the (11-20) TeZn surface in P6422, #181 (7.8 Å slab) was studied in PBE (remark: doubtful: it includes the strain energy of another functional's geometry), where its specific surface energy equals 0.5 J/m2. Measurements on TeZn (F-43m) find a surface energy of 0.56 J/m² ((110) face, fracture energy, fracture experiments).